Calculated properties

Crystal & Space group & System & Theory & Remark & Result \\
\hline
HfSiO4 & I41/amd & N on O's site next to P on Si's site, charge -1, spin 1/2, about C1 symmetry, nucleus: P with 3 O at 1.55 to 1.58 Å and 1 N at 1.56 Å, part of the defect, 3.65 Å from the atom with the most spin & PBEsol on HSE06 geometries & this charge is never the stable one; not a gapped ground state in this method & atomic spin population (Voronoi partitioning) 0.015 electrons \\
HfO$_2$ & Pca2$_1$ & C$_{\mathrm{O}}$–F$_{\mathrm{O}}$, charge 0, spin 1/2, on the O site with 3 Hf at a mean 2.10 Å and the O site with 4 Hf at a mean 2.18 Å, about C1 symmetry, nucleus: O with 4 Hf at 2.14 to 2.25 Å, 2.53 Å from the atom with the most spin & hybrid DFT (HSE06) & this charge is never the stable one; the electron may be partly the host's own; the sign means little, as η is near 1 & nuclear quadrupole coupling constant of ¹⁷O 1.04 MHz; EFG asymmetry parameter η 0.98 \\
Hf & P6$_3$/mmc & Ga diffusion by exchange with a vacancy, occupying the Hf lattice site, associated with a missing Hf atom & DFT (r2SCAN) & not checked against measurements & barrier to migration parallel to the (001) plane 0.90 eV; upper bound on the migration barrier for three-dimensional diffusion 1.04 eV; highest transition-state energy among the impurity hops, referenced to the ground-state impurity–vacancy complex 0.82 eV; solute–vacancy binding energy (positive = attractive) 0.06 eV \\
GaP & - & Cd$_{\mathrm{Ga}}$–V$_{\mathrm{P}}$, charge 0, atom: Ga with 3 P at 2.36 to 2.37 Å and 1 Cd at 3.12 Å, 2.3 Å from the defect & r2SCAN ΔSCF & such values missed their lab check, which had only other elements; one k-point can split like atoms by about 0.3 eV; less sure, as charge may have moved towards the hole & Ga 2p core-electron binding energy shift (ΔCEBE) relative to the pristine lattice 0.03 eV; final-state relaxation contribution to the Ga 2p BE shift from the perfect-lattice value -0.24 eV \\
3C-SiC & F-43m & vanadium at the Si position, 3C polytype, charge -1, spin 1, about Td symmetry, nucleus: Si with 4 C at 1.85 to 1.90 Å, 3.09 Å from the atom with the most spin, mean of 12 alike & hybrid DFT (HSE06) & the isotropic part lacks core polarization & smallest-magnitude principal value of the ²⁹Si hyperfine tensor -14.2 MHz; middle principal silicon-29 HFC value by magnitude -14.4 MHz; silicon-29 hyperfine interaction along the principal axis of strongest coupling -16.8 MHz \\
*CH$_3$CH$_2$OH → *CH$_2$CH$_2$OH + *H on CH$_2$CHCH$_2$*-precovered Ru(0001), 2.9 CH$_2$CHCH$_2$* nm⁻² & - & simulation cell of 1.02 nm² in the surface plane & r2SCAN+rVV10//rev-vdW-DF2 & the same calculation in rev-vdW-DF2 missed its lab check on clean surfaces' barriers & forward activation barrier from the adsorbed reactant 0.77 eV; reverse barrier referenced to the products adsorbed separately 1.11 eV \\
polar orthorhombic HfO$_2$ (space group Pca2_1) with 12.5% of the cations replaced by Y and 6.25% by W & - & no applied stress, Hf$_{26}$Y$_4$W$_2$O$_{64}$ quasirandom supercell (one configuration), homogeneous reversal via polar-spacer layer interchange & DFT-PBEsol & not checked against measurements; another path to the same state is lower & barrier height for polarization switching 67.9 meV per formula unit \\
the aqueous reaction CH3C(O)OOH + GeH2F(SiH3) → CH3COOH + GeH2F(OSiH3) & - & undissociated molecules at 1 mol/L in pure water, no explicit solvent & ωB97M-V/C-PCM//B3LYP-D4 & checked against only a few measurements & ΔG at 25 °C -445.5 kJ/mol \\
dissociation of adsorbed Si$_2$H$_6$ into adsorbed SiH$_3$SiH$_2$ and H on F-precovered Mo(110) (7.1 F atoms per nm²) & - & simulation cell of 1.12 nm² in the surface plane & rev-vdW-DF2 & the layer rearranges into a higher form than its reference, and a lower one may exist & transition-state net Bader charge of the adsorbate -0.88 e; zero-point energy contribution to the forward activation barrier -0.05 eV \\
fluorinated wurtzite ZnO(10-10) (F coverage 11.9 nm⁻²) & - & surface Zn atom (bonded to 2 O and F, and to 2 F of the adsorbate; 2.5 Å below the adsorbate-free surface's top heavy atom) beside reacted NF3 (split into NO (with O from the slab, with no bond to the surface) and 3 × F (on Zn)), adsorbed at a surface density of 0.75 × 10¹⁴ per cm² & r2SCAN ΔSCF on r2SCAN+rVV10 geometries & its lab check passed, but had no case like this; the surface is metastable, as it has a lower form; its calibration, in a metal, may not carry over; other products may be lower & Zn 2p3/2 binding energy (referenced to the vacuum level of the adsorbate-free surface, calibrated to one measured line) 1028.67 eV \\
AlEt3 adsorbed on Si0.5Ge0.5(100)-(2×1), with one Cl on each dimer atom & - & coverage 0.82 per nm², reacted: split into AlC4H10Cl (with Cl from the surface, unbound) and C2H5 (on Si), 1 Al-C bond opened & RPBE-D3//r2SCAN+rVV10 & not checked against measurements; one random arrangement of the alloy; counts from the monomer, though the vapour can be largely dimers; other products may be lower & reactive adsorption energy from the gas (negative if exothermic) -1.56 eV \\
zinc-blende CdTe & F-43m & Zr on Cd's site, net spin 0 μB at charge +2 and 1 μB at charge +1 & DD-r2SCAN & such values missed their lab check & energy released on relaxing charge state +2 from the equilibrium geometry of charge state +1 to its own 0.25 eV; S$_{HR}$ in charge state +2, from the geometry of charge state +1 18; effective phonon energy ħΩ in charge state +2, along the +2/+1 configuration coordinate 14 meV; energy released on relaxing charge state +1 from the equilibrium geometry of charge state +2 to its own 0.26 eV; S$_{HR}$ in charge state +1, from the geometry of charge state +2 17; effective phonon energy ħΩ in charge state +1, along the +2/+1 configuration coordinate 14 meV \\
amorphous In-Ga-O with In:Ga = 3:1 & - & O atom (bonded to 1 In and 2 Ga; 3.66 Å from the defect) at an O vacancy holding two H (charge +2; as one H on metal and a hydroxyl; the missing O was bonded to 3 In and 1 Ga; nearest metals In at 2.1 Å, Ga at 2.2 Å, In at 2.2 Å, In at 2.5 Å and In at 3.4 Å) & HSE06 on r2SCAN geometries & such values missed their lab check; a learned potential made the glass & ¹⁷O C_Q 5.33 MHz \\
H_i in a-In-Si-Zn-O (In:Si:Zn = 3:1:2) & - & structure 5, 145 atoms per cell, E$_F$ = E$_C$, μ = ½E(H$_2$) & HISS & a learned potential made the glass; not checked against measurements; includes a lasting rearrangement of the glass & most-stable-site formation energy (charge -1, OH plus two adjacent trapped electrons) -0.77 eV \\
amorphous In-Zn-O with In:Zn = 1:3 & - & O atom (bonded to 1 In and 3 Zn at 1.91 to 2.22 Å), pristine, quenched model 6 & r2SCAN with semicore states & such values missed their lab check; a learned potential made the glass & ¹⁷O C_Q -2.57 MHz \\
monoclinic ZrO$_2$ & P2$_1$/c & Se$_{\mathrm{O}}$ center, charge -1, spin 1/2, on the O site with 3 Zr at a mean 2.09 Å, about C1 symmetry, nucleus: Zr with 7 O at 2.06 to 2.29 Å, 3.13 Å from the atom with the most spin & r2SCAN on HSE06 geometries & hardly checked against measurements for such a metal; the orbital term is left out, and may be large; the isotropic part lacks core polarization; in a test radical the isotropic part was over 25% off the all-electron value & ⁹¹Zr dipolar hyperfine term T (A∥ = a$_{iso}$ + 2T) -6.12 MHz \\